Task: estimate the r2SCAN+rVV10 result for a neutral P vacancy (site 2 of 2) in Ga8P3As5 (P2) (32-atom cell, from the pure elements) (remark: doubtful: it includes the strain energy of another functional's geometry).
Answer: defect formation energy 3.88 eV

Q: What does r2SCAN+rVV10 give for the Y6Rh5Ga (001) surface (Immm) (7.2 Å thick layer)?
A: The work function φ is 3.63 eV.